Computed values

Crystal & Space group & Case & Method & Remark & Result \\
\hline
MnFe$_{4}$ & #139 & - & OFR2 & - & density of states N(E) averaged over approximately E$_{F}$ ± 0.2 eV 0.820 states/eV per atom; spin polarisation in the vicinity of the Fermi level 46.48 %; largest on-site spin moment 2.319 μ_B \\
ThIr$_{2}$Ge$_{2}$ & #129 & - & PBEsol & doubtful & density of states N(E) averaged over approximately E$_{F}$ ± 0.2 eV 0.495 states/eV per atom \\
SrPtZn & #189 & (10-10)-oriented surface, 6.3 Å film & HSE06 & - & density of states N(E) averaged over approximately E$_{F}$ ± 0.2 eV 0.246 states/eV per atom \\
Ti$_{3}$RuPd$_{4}$ & #123 & (110)-oriented surface, 11.2 Å film & PBEsol & - & density of states N(E) averaged over approximately E$_{F}$ ± 0.2 eV 0.753 states/eV per atom \\
CoPdNi$_{2}$ & #160 & (11-20)-oriented surface, 7.7 Å film & HSE06 & doubtful: the run may have ended in a false, metastable or unconverged electronic or spin state & density of states N(E) averaged over approximately E$_{F}$ ± 0.2 eV 0.237 states/eV per atom; spin polarisation in the vicinity of the Fermi level -1.33 %; largest on-site spin moment 2.211 μ_B \\
PdAu$_{2}$Zn$_{6}$ & #12 & (100)-oriented surface, 12.5 Å film & PBEsol & - & density of states N(E) averaged over approximately E$_{F}$ ± 0.2 eV 0.331 states/eV per atom \\
HfTa$_{2}$Te$_{6}$ & #12 & - & HSE06+D3(BJ) & - & density of states N(E) averaged over approximately E$_{F}$ ± 0.2 eV 0.416 states/eV per atom \\
WCu$_{4}$Al$_{3}$ & - & (110) thin film, about 8 Å thick, with Pt for the outermost Al & r2SCAN-L & - & density of states N(E) averaged over approximately E$_{F}$ ± 0.2 eV 0.478 states/eV per atom \\